formula; space group; case; functional; electron effective mass [m_0]
monoclinic Ba₂LaNbO₆; #12; -0.8% (010) biaxial strain; r²SCAN; 0.81